Computed values

| crystal | space group | case | theory | remark | magnetic moment [Bohr magnetons per atom] |
|---|---|---|---|---|---|
| monoclinic Cl3Cu | C2/m | - | TASK | not the ground state | 0.50 |
| rhombohedral Hf2IrMn3 | R-3m | -3% biaxial strain in the (11-20) plane | AM05 | not the ground state | 0.83 |
| tetragonal Au2Ti | I4/mmm | -1.2% biaxial strain in the (100) plane | PBEsol | - | 0.08 |
| AlB2-type B2Cr | P6/mmm | +2.25% biaxial strain in the (11-20) plane, other dimensions held | vdW-DF2 | - | 0.59 |